Q: What does GGA-PBEsol give for Nb4SiCN2 [Pmm2, No. 25] (remark: without LO-TO splitting)?
A: The maximum zone-center phonon frequency (no LO-TO splitting) is 576 cm⁻¹.

Task: estimate the r²SCAN result for Pd8Te [I4/mmm, No. 139] (+2% uniaxial strain along [001], other dimensions held) (remark: without LO-TO splitting).
Answer: maximum zone-center phonon frequency (no LO-TO splitting) 177 cm⁻¹

Task: estimate the GGA-PBEsol result for CuNiGe3O8 [Cm, No. 8] (-2.25% biaxial strain in the (100) plane) (remark: without LO-TO splitting).
Answer: maximum zone-center phonon frequency (no LO-TO splitting) 727 cm⁻¹

Q: What does r²SCAN give for Cs2Rb2BeAsP [R3m, No. 160] (+1.5% biaxial strain in the (0001) plane) (remark: without LO-TO splitting)?
A: The maximum zone-center phonon frequency (no LO-TO splitting) is 825 cm⁻¹.

Task: estimate the GGA-PBEsol result for InAl2NP2 [Imm2, No. 44] (at 2 GPa) (remark: without LO-TO splitting).
Answer: maximum zone-center phonon frequency (no LO-TO splitting) 725 cm⁻¹

Task: estimate the HSE12 result for VFeP [P63/mmc, No. 194] (remark: without LO-TO splitting).
Answer: maximum zone-center phonon frequency (no LO-TO splitting) 415 cm⁻¹

Task: estimate the r²SCAN result for Cs2Ni4Se3S [Amm2, No. 38] (remark: without LO-TO splitting).
Answer: maximum zone-center phonon frequency (no LO-TO splitting) 295 cm⁻¹

Q: What does PET-MAD-S 1.6 (machine-learned potential) give for Ag2ZnGeSeTe3 [Cm, No. 8] (remark: without LO-TO splitting)?
A: The maximum zone-center phonon frequency (no LO-TO splitting) is 231 cm⁻¹.